Calculated properties

| Compound | System | Method | Remark | Result |
|---|---|---|---|---|
| amorphous In-Ga-Zn oxide (In:Ga:Zn = 2:1:1) | O atom (bonded to 4 In; 3.13 Å from the defect) at an O vacancy holding one H (charge -1; as H on metal; the missing O was bonded to 1 In, 1 Ga and 1 Zn; nearest metals Zn at 1.5 Å, Ga at 1.8 Å, In at 2.0 Å, Ga at 2.7 Å and Zn at 3.5 Å) | r²SCAN | such values missed their lab check; a learned potential made the glass; the structure isn't a minimum in HSE06; it may ionize in a larger cell; metals trap two of the electrons, and in HSE06 such forms are almost never as stable as charge +1 | ¹⁷O quadrupolar coupling constant C_Q 2.59 MHz; quadrupolar asymmetry 0.33 |
| amorphous multicomponent oxide with In, Ga and Zn cations in a mole ratio of 2:1:2 | O atom (bonded to 1 In, 1 Ga and 1 Zn; 3.59 Å from the defect) at interstitial H (charge +1; as a hydroxyl; nearest metals In at 2.6 Å, In at 2.7 Å, Ga at 2.7 Å, In at 2.8 Å and In at 3.0 Å) | HSE06 on r2SCAN geometries | such values missed their lab check; a learned potential made the glass | ¹⁷O quadrupolar coupling constant C_Q 6.23 MHz |
| amorphous InGaO_x (In/Ga = 1/5) | O atom (bonded to 1 In and 2 Ga; 3.28 Å from the defect) at an O vacancy (charge 0; the missing O was bonded to 3 Ga; nearest metals Ga at 1.7 Å, Ga at 2.2 Å, Ga at 2.2 Å, Ga at 3.4 Å and Ga at 3.5 Å) | r²SCAN | such values missed their lab check; a learned potential made the glass; includes a lasting rearrangement of the glass | ¹⁷O quadrupolar coupling constant C_Q 4.77 MHz; quadrupolar asymmetry 0.52 |
| amorphous multicomponent oxide with In, Ga and Zn cations in a mole ratio of 3:1:1 | O atom (bonded to 1 In, 1 Ga and 2 Zn at 1.94 to 2.28 Å), melt-quench model no. 7, without defects | r²SCAN | such values missed their lab check; a learned potential made the glass | ¹⁷O quadrupolar coupling constant C_Q -2.48 MHz; quadrupolar asymmetry 0.49 |
| amorphous InZnO_x (In/Zn = 5/1) | O atom (bonded to 3 In and 1 Zn; 2.94 Å from the defect) at interstitial H (charge +1; as a hydroxyl; nearest metals Zn at 2.3 Å, Zn at 2.3 Å, In at 2.5 Å, In at 2.6 Å and In at 2.7 Å) | LAK on r2SCAN geometries | such values missed their lab check; a learned potential made the glass; the sign means little, as η is near 1 | ¹⁷O quadrupolar coupling constant C_Q 2.61 MHz |
| amorphous In-Ga-Zn oxide (In:Ga:Zn = 1:3:6) | O atom (bonded to 4 Zn at 1.92 to 2.32 Å), defect-free, quenched sample 8 | r²SCAN | such values missed their lab check; a learned potential made the glass | ¹⁷O quadrupolar coupling constant C_Q 2.41 MHz; quadrupolar asymmetry 0.77 |
| amorphous In-Ga-Zn oxide (In:Ga:Zn = 1:2:1) | O atom (bonded to 1 In and 2 Ga; 3.76 Å from the defect) at interstitial H (charge +1; as a hydroxyl; nearest metals Ga at 2.4 Å, Zn at 2.6 Å, Ga at 2.7 Å, Ga at 3.3 Å and In at 3.4 Å) | r²SCAN | such values missed their lab check; a learned potential made the glass | ¹⁷O quadrupolar coupling constant C_Q 6.05 MHz; quadrupolar asymmetry 0.14 |
| amorphous In-Ga-Zn oxide (In:Ga:Zn = 10:1:1) | O atom (bonded to 3 In and 1 Zn; 3.53 Å from the defect) at an O vacancy holding two H (charge 0; as two H on metals; the missing O was bonded to 2 In and 1 Ga; nearest metals In at 1.8 Å, In at 2.1 Å, Ga at 2.9 Å, In at 3.2 Å and In at 3.5 Å) | LAK on r2SCAN geometries | such values missed their lab check; a learned potential made the glass | ¹⁷O quadrupolar coupling constant C_Q -4.50 MHz |